cubic germanium (space group Fd-3m, cubic), glide on (111) with slip vector 1/2[1-10], shuffle set, ε_xx = ε_yy = −2% with x and y in the slip plane | r²SCAN | slip vector length 3.934 Å
sapphire (alumina), palladium-for-aluminum substitution (Pd_{Al}), q = +1 | r²SCAN (remark: such values missed their lab check, which had only other elements) | initial-state Al 2p binding-energy shift from the perfect crystal (one atom 2.7 Å from the defect's centre) 0.74 eV | initial-state Al 2p binding-energy shift from the perfect crystal (mean over 3 atoms 2.8 Å from the defect's centre) 0.45 eV | initial-state Al 2p binding-energy shift from the perfect crystal (mean over 2 atoms 3.3 Å from the defect's centre) 0.32 eV
Cu₂O(100) with a bridging OH density of 5.6 nm⁻², as a model of the native oxide on Cu, reaction C3H9OSi* + H2O → C3H10OSi + OH* at a full inhibitor layer of (dimethylamino)trimethylsilane (bound by SiMe3(NMe2) + H* → SiC3H9* + C2H7N; 2.8 per nm²), 1.43 nm² slab cell, gas phase at 10 Pa | transition-state theory on rev-vdW-DF2//r2SCAN+rVV10 (remark: r2SCAN+rVV10 missed its lab check on layers' densities and losses; no saddle was found) | log10 of the reaction probability per collision (250 °C) -7.3
gaseous tris(dimethylamino)arsine (As(NMe2)3), C atom (bonded to 3 H and N; one of 6 alike), molecule in vacuo | r2SCAN+rVV10 | shortest bond length C-H 1.09 Å | longest bond length C-H 1.10 Å | bond length C-N 1.45 Å
elementary step *EtCp + *O → *cyclo[C(CHCH₃)CHCHCHCH] + *OH over Rh(111) | rev-vdW-DF2 (remark: not checked against measurements) | reaction energy (each species adsorbed separately) -0.17 eV
reaction Cu(dmap)2* → Cu(CH3N(CH3)CH2CH(CH2)O)(dmap)* + H* on Al-terminated θ-CuAl2(001) precovered with 21.9 Cu per nm², 1.83 nm² cell, dmap: 1-dimethylamino-2-propoxide | RPBE//rev-vdW-DF2 (remark: the surface itself rearranges; a bond is so stretched that an adsorbate may be little more than its pieces; the layer has a lower arrangement that the search missed; the barrier may be far too high, as the path may not begin at the reactant's lowest pose; the layer rearranges into a lower form than its reference; the layer is metastable) | activation barrier from the adsorbed reactant 1.90 eV
Bi substituting for Cu at the Σ5 (310)[001] symmetric tilt grain boundary in fcc Cu, one Bi atom per 0.20 nm² of boundary, pulled along its normal at 0 K with the lateral lattice held, 40-site bicrystal 3.6 Å across at its narrowest with boundaries 12 Å apart, strain counted from the clean bicrystal's length, tension positive | PBEsol (remark: not fully relaxed) | normal stress (at 21% strain) 9.5 GPa
one Na atom on free-standing graphene with a four-atom vacancy (one C plus its three nearest neighbours removed) whose 6 rim atoms each carry one H | r2SCAN+rVV10 (remark: not checked against measurements) | barrier to pass through the sheet from where it lands 0.64 eV
barium–tungsten neutral-atom pair in isolation, collision: head-on, energy: CM frame, electronic state: lowest found | scalar-relativistic ωB97M-V (remark: not checked against measurements) | distance of closest approach (at 300 eV) 1.013 Å | distance of closest approach (at 1000 eV) 0.758 Å | distance of closest approach (at 3000 eV) 0.559 Å
Li and In co-doped wurtzite ZnO (8.33% and 8.33% of cation sites, respectively), unstressed, disorder represented by a single Zn₄₀Li₄In₄O₄₈ quasirandom cell | LDA (remark: not checked against measurements; the gap is narrow, which makes responses unsure) | static permittivity perpendicular to c (at fixed strain) 10.02 | static permittivity along c (at fixed strain) 11.72
rhombohedral PZT 50/50 (space group R3m, rhombohedral), molybdenum-for-lead substitution (Mo_{Pb}), site 3a, first coordination shell 9 × O, average site–O distance 2.77 Å | r2SCAN with HSE06 band edges (remark: a lower state may be missing; the carriers may be the host's own; a charge may not be stable) | lowest stable charge -4 e
diamond cubic silicon, gold–indium complex (Au_{Si}–In_{Si}), net spin moment: 1 μB for charge -1, 0 μB for charge -2 | DD-r2SCAN | mass-weighted displacement ΔQ between the charge states (-1/-2) 2.32 amu^½ Å | largest displacement of an atom between the charge states (-1/-2) 0.12 Å